1. zinc-blende GaP [F-43m], Si on Ga's site next to a vacancy of P, charge +1, spin 1/2, about Cs symmetry, nucleus: P with 1 Si at 2.29 Å and 3 Ga at 2.39 Å, 2.29 Å from the atom with the most spin: DD-PBE0 on HSE06 geometries (remark: this charge is never the stable one; the isotropic part lacks core polarization) isotropic ³¹P hyperfine coupling a 52.7 MHz, axial ³¹P hyperfine coupling b (A∥ = a + 2b) 13.2 MHz